Q: What does r²SCAN+rVV10 give for a perovskite superlattice with BaTiO$_{3}$ and BaZrO$_{3}$ layered parallel to the (110) plane (3/1 cation-layer stacking, stress-free) (remark: not checked against measurements)?
A: The energy of formation from the perovskites, 0.75 BaTiO$_{3}$ + 0.25 BaZrO$_{3}$ is 16.6 meV per formula unit.